Simulation summary

We ran r²SCAN on a neutral Zn vacancy in Na2ZnSiO4 in Pc (Zn-rich) and found that its defect formation enthalpy ΔH<sub>f</sub> is 6.89 eV.
We ran r²SCAN on a neutral copper-site vacancy (V<sub>Cu</sub>) in monoclinic GaCuTeSe in Cc (Cu-rich) and found that its defect formation enthalpy ΔH<sub>f</sub> is 0.16 eV.
When a neutral Cd vacancy in BaCd2P2 in P-3m1 (Cd-rich) is calculated with r²SCAN, the defect formation enthalpy ΔH<sub>f</sub> is 2.33 eV.
When a neutral gallium-site vacancy (V<sub>Ga</sub>) in orthorhombic GaIn<sub>2</sub>TlTe<sub>4</sub> in I222 (Ga-rich) is calculated with r2SCAN+rVV10, the defect formation enthalpy ΔH<sub>f</sub> is 1.93 eV.